Calculated properties

Within PBE0-D3(BJ)/SMD//B3LYP-D4, the wet chemical oxidation of the Zn-S bond in ZnS (cluster model Zn(OH)(H₂O)₂-SH) by aqueous Br₂ (3 additional explicit water molecules, 1 M etchant, stepwise oxidation) (remark: this method missed its lab check; the vibrations don't confirm a saddle; includes the metal's uptake of water; the metal may hold too few waters) is found to have a ΔG(TS3, Zn–Br formation) vs. separated reactants at 25 °C of -142.4 kJ mol⁻¹.
An O atom (bonded to 3 Zn; 2.06 Å from the defect) at interstitial H (charge -1; as a hydroxyl; nearest metals Zn at 2.4 Å, Zn at 2.4 Å, Zn at 2.7 Å, Zn at 2.9 Å and Ga at 3.3 Å) in amorphous Ga-Zn oxide (Ga:Zn = 1:2) was studied in r²SCAN (remark: not checked against measurements; a learned potential made the glass; metals trap two of the electrons, and in HSE06 such forms are almost never as stable as charge +1; includes a lasting rearrangement of the glass; without the cell's charged background, about 0.2 eV higher per unit of positive charge; with the core hole its sign may differ), where its initial-state contribution to the O 1s binding energy shift from the average over O atoms in the defect-free film equals -0.60 eV and its initial-state O 1s core-level binding energy shift relative to the same atom in the defect-free structure equals 0.28 eV.
the formation of ring-opened SiOC(CF₃)(CHC(CF₃)(O))* from cyclo[C(CF₃)CHC(CF₃)OSiO]* on Cu(111) was studied in harmonic transition-state theory on RPBE//rev-vdW-DF2 (remark: only an estimate, as no saddle converged), where its log10(k1/s⁻¹), forward step, T = 200 °C equals -6.5, its log10(k1/s⁻¹), forward step, T = 300 °C equals -3.1, its log10(k1/s⁻¹), forward step, T = 400 °C equals -0.7 and its log10 of the reverse rate constant in s⁻¹ at 300 °C equals 13.1.
Within PBE0-D3(BJ) on r²SCAN+rVV10 geometries, one NO molecule in amorphous phase of TiSi₂O₆ (guest in the most stable position of one cell, its centre 2.79 Å from the nearest atom of the empty glass, nearest guest–host pair N–Ti at 2.64 Å) (remark: not checked against measurements; a learned potential made the glass; the search can miss sites where the gas takes an electron or reacts) is found to have an incorporation energy E_inc (free-gas reference, negative means bound) of -0.34 eV.
Within PBEsol, an ordered alloy formed by replacing 1 out of every 16 Mo atoms with As in Mo in Im3̄m (Mo₁₅As (Pm-3m), neutral cell, [100] uniaxial tension with lateral and shear stresses relaxed) is found to have a tensile stress (true) at 1% extension of 3.14 GPa, a tensile stress (true) at 2.5% extension of 7.41 GPa, a tensile stress (true) at 5% extension of 13.5 GPa, a tensile stress (true) at 7.5% extension of 18.4 GPa, a tensile stress (true) at 10% extension of 22.1 GPa and a tensile stress (true) at 12.5% extension of 23.8 GPa.
The reaction La(NH2)2* + F* + NH3(g) → La(NH2)3* + HF(g) at a top La atom (originally bonded to 9 F) on (0001) LaF₃ surface (periodic surface cell, 1.33 nm² in area) was studied in ωB97M-V//r²SCAN+rVV10 (remark: not checked against measurements; a state may be metastable), where its ligand uptake energy (negative = exothermic) equals 1.77 eV.
An O atom (bonded to 1 In and 2 Ga at 1.88 to 2.16 Å) in amorphous In-Ga-Zn-O (In:Ga:Zn = 1:1:2) (quenched sample no. 8, free of defects) was studied in HSE06 on r²SCAN geometries (remark: such values missed their lab check; a learned potential made the glass), where its ¹⁷O NMR quadrupolar coupling parameter C_Q equals 6.77 MHz.
Within HSE06, nickel at the gallium position in ZB GaAs (most stable geometry for each charge state) is found to have a (0/-) defect level above the top of the valence band of 0.11 eV, a pressure coefficient of the (0/-1) transition level relative to the valence band maximum of 8 meV/GPa and a pressure coefficient of EC − ε(0/-1) of 109 meV/GPa. Measurements on GaAs (F-43m) find a defect level above the valence band of 0.21 eV (for Ni, acceptor, deep).
gaseous RuO2Br (name: bromodioxoruthenium) was studied in binary-encounter-Bethe (BEB) theory on G0W0 levels//ωB97X-D3(BJ) (remark: not checked against measurements), where its electron-impact ionisation rate coefficient for Maxwellian electrons at kT = 2 eV equals 2.3e-16 m³/s, its electron-impact ionisation rate coefficient for Maxwellian electrons at kT = 3 eV equals 2.1e-15 m³/s, its electron-impact ionisation rate coefficient for Maxwellian electrons at kT = 5 eV equals 1.5e-14 m³/s and its electron-impact ionisation rate coefficient for Maxwellian electrons at kT = 10 eV equals 7.8e-14 m³/s.
An O atom (bonded to 1 Ga and 3 Zn; 3.21 Å from the defect) at an O vacancy holding one H (charge +1; as H on metal; the missing O was bonded to 1 Ga and 3 Zn; nearest metals Zn at 1.9 Å, Ga at 2.0 Å, Zn at 2.0 Å, Zn at 2.4 Å and Zn at 3.1 Å) in amorphous gallium zinc oxide with an atomic Ga:Zn ratio of 1:5 was studied in r²SCAN (remark: not checked against measurements; a learned potential made the glass; without the cell's charged background, about 0.2 eV higher per unit of positive charge; with the core hole its sign may differ), where its initial-state contribution to the O 1s binding energy shift from the average over O atoms in the defect-free film equals -0.21 eV and its initial-state O 1s core-level binding energy shift relative to the same atom in the defect-free structure equals -0.67 eV.
Within PBEsol ΔSCF on r²SCAN+rVV10 geometries, a surface O atom (bonded to 3 Ti, and to C of the adsorbate; 0.1 Å above the adsorbate-free surface's top heavy atom) beside reacted CF2 (turned into CHF2 (with H from the slab, on O)) on TiN(111), with a full layer of O in the places of the next N, and H on one O in three (coverage 1.08 per nm²) (remark: its lab check passed, but had no case like this; an idealized termination; other products may be lower) is found to have an O 1s core-level binding energy (CLBE, Fermi-level reference, aligned to one measured peak) of 533.16 eV.
Within rev-vdW-DF2, Ta(NtBu)(NEt2)3 adsorbed on bare Ti(0001) (non-dissociative adsorption, θ = 0.64 nm⁻²) (remark: the same calculation in r2SCAN+rVV10 missed its lab check; at best metastable, as a reacted form is lower in r2SCAN+rVV10) is found to have a binding energy to the surface (negative if bound) of -2.73 eV.
A freestanding [001]-oriented nanowire, 0.64 nm in diameter, of Ta₂Si in I4/mcm (wire stoichiometry Ta₆Si₄, 10 atoms in the 1D unit cell) was studied in r²SCAN (remark: not checked against measurements; magnetic here, unlike the bulk, perhaps spuriously), where its per-atom excess energy E_exc vs. bulk (0 K, extra atoms vs. diamond Si) equals 1.719 eV atom⁻¹ and its nominal-area surface energy γ (0 K, excess atoms at the chemical potential of bulk Si in the diamond structure) equals 2.73 J/m2.
An O atom (neighbours Ga at 1.92 Å (which has 4 O), Ga at 2.15 Å (5 O), In at 2.17 Å (5 O), In at 2.26 Å (6 O)) in amorphous In-Ga-Zn-O (In:Ga:Zn = 2:3:1) (no defects, quench #7, broadening = 1 eV, energy calibrated to expt. ZnO peak) was studied in r²SCAN with half a core hole (remark: such values missed their lab check; a learned potential made the glass), where its O K-edge XANES onset energy at σ = 0.25 Mb equals 531.92 eV, its E_centroid (O K-edge XAS, 528–548 eV) equals 538.80 eV, its X-ray absorption peak energy Ep (O K edge, 1st of 4 peaks) equals 533.4 eV, its energy of the 2nd of 4 peaks in the O K-edge XANES equals 536.1 eV, its E_peak (O K-edge absorption, peak 3 of 4) equals 537.7 eV and its energy position of peak 4 of 4 in the O K-edge X-ray absorption near-edge structure equals 546.1 eV.
Within r²SCAN+rVV10, a loss peak (mostly the Si-H stretch of SiH2 bonded to N and O) in the infrared difference spectrum (after less before, reacting groups only, field normal to the surface, 20 cm-1 line width) of the step O-SiH2(NEt2)* + H2O → O-SiH2(OH)* + HNEt2 (earlier: SiH2(NEt2)2 binds at O-H and loses NEt2 as HNEt2) on OH-terminated amorphous InGaZnO₄ (6.9 OH nm⁻²) (computational cell 1.2 nm² in area) (remark: such values missed their lab check in r2SCAN+rVV10; one small patch, and a learned potential made the glass; the product may have lower forms) is found to have an ω_harm of 2133 cm-1.
the reaction TaH(NH2)Cp2* → TaHCp2(NH)* + H* on N-terminated ε-TaN(10-11) was studied in optB88-vdW//rev-vdW-DF2 (remark: the same calculation in rev-vdW-DF2 missed its lab check; an adsorbate's ring lies on the surface, and has nearly left its metal), where its forward activation barrier from the adsorbed reactant equals 0.58 eV.
Within ωB97M-V/SMD//B3LYP-D4 with no outer waters, the aqueous conversion of [Mn(SO4)(H2O)5]⁺ (octahedral, quintet, ligand bound by 1 sulfuryl O) to [Mn(HSO4)(OH)(H2O)4]⁺ (octahedral, quintet, ligand bound by 1 sulfuryl O, protonated at sulfuryl O) (balanced by liquid water; ligand, in any protonation state: sulfate) (remark: not checked against measurements) is found to have a standard Gibbs energy change at 25 °C of 0.4 kJ mol⁻¹.
Scandium at the silicon position neighboring interstitial carbon in 4H-SiC (most stable geometry for each charge state) was studied in r²SCAN (remark: not checked against measurements), where its lowest principal elastic dipole moment at charge 0 (positive sign: defect expands the lattice) equals 9.8 eV, its intermediate eigenvalue of the elastic dipole tensor in charge state 0 (positive for lattice expansion) equals 28.9 eV and its P1 in the 0 charge state (elastic dipole principal values ordered P1 ≥ P2 ≥ P3, positive for dilatation of the crystal) equals 45.2 eV.
the reaction H2* → 2 H* on Ru(0001) precovered with 9.8 NH per nm² (1.02 nm² cell) was studied in harmonic transition-state theory on RPBE//rev-vdW-DF2 (remark: the layer rearranges into a higher form than its reference, and a lower one may exist; getting through the layer probably has a higher barrier), where its log10(k1/s⁻¹), forward step, T = 200 °C equals 7.1, its log10(k1/s⁻¹), forward step, T = 300 °C equals 7.8, its log10(k1/s⁻¹), forward step, T = 400 °C equals 8.2, its log10 of the site-normalized backward rate constant in s⁻¹ at unit coverages, 300 °C equals 10.3 and its log10 of the reactive sticking coefficient at 300 °C, neglecting site blocking by the layer equals -5.8.
inward diffusion of O at the Al-terminated γ-TiAl(110) surface (indices of the four-atom cell, the most weakly bound atom of an adsorbed layer of 10.2 O atoms/nm² (7 per cell), with the others left on the surface, from its most stable site on the surface to that up to 2.15 Å deep) was studied in RPBE + harmonic transition-state theory on rescaled rev-vdW-DF2 geometries and vibrations (remark: not checked against measurements; the saddle leads to a state with another adatom moved), where its common logarithm of the first-order rate constant (s⁻¹) at 200 °C equals 3.9, its common logarithm of the first-order rate constant (s⁻¹) at 300 °C equals 5.5 and its common logarithm of the first-order rate constant (s⁻¹) at 400 °C equals 6.6.
P on S's site in stibnite Sb2S3 in Pnma (on the 4c site with 3 Sb neighbours at a mean 2.72 Å, with the pure elements as reservoirs) was studied in rev-vdW-DF2 with HSE06 band edges (remark: not checked against measurements), where its energy of defect formation with the Fermi level at the gap centre equals 1.17 eV and its q minimizing the formation energy E_f(q) at EF = Eg/2 above the VBM equals -1 e.
Within B3LYP-D4/C-PCM, the intermediate in the aqueous cleavage of the Si-O bond of Si(OH)3-OH by OH⁻ (4 further explicit waters, etchant at 1 mol/L, associative path; at this point: adduct) is found to have a Si-O bond distance (bond to the leaving group) of 1.703 Å.
Within transition-state theory on HSE06-D3(BJ)//r²SCAN+rVV10 with a ωB97M-V cluster correction, the etch step (*Ge)GeF3 + HF(g) → *GeH + GeF4(g) (HF breaking the last Ge-Ge back bond; once the site has reacted with 2 F2) on (100) germanium with a 2×1 dimer reconstruction and every dimer atom singly F-terminated (simulation box with 1.28 nm² in-plane area) (remark: r2SCAN+rVV10 missed its lab check on barriers; other bonds change too) is found to have a log10 of the rate of passage through the TS in s⁻¹ per free site from the gas-phase reactant at 1 Torr and 25 °C of -24.1, a log10 of the rate of passage through the TS in s⁻¹ per free site from the gas-phase reactant at 1 Torr and 250 °C of -12.6, a log10 of the rate of passage through the TS in s⁻¹ per free site from the gas-phase reactant at 1 Torr and 600 °C of -6.4, a base-10 logarithm of the first-order rate constant in s⁻¹ for reaction of the adsorbed reactant at 25 °C of -23.1, a base-10 logarithm of the first-order rate constant in s⁻¹ for reaction of the adsorbed reactant at 250 °C of -7.8 and a base-10 logarithm of the first-order rate constant in s⁻¹ for reaction of the adsorbed reactant at 600 °C of 0.4.
the gas-phase oxidative addition of SiH₂Cl₂ to NiCl₂ to form Ni(SiH₂Cl)Cl₃ was studied in ωB97M-V on a saddle from the learned potential OrbMol-v2 (remark: not checked against measurements; DFT didn't confirm this saddle), where its E(TS) − E(separated reactants), triplet path equals 208.3 kJ mol⁻¹ and its transition-state electronic energy relative to the separated reactants (quintet path) equals 447.5 kJ/mol.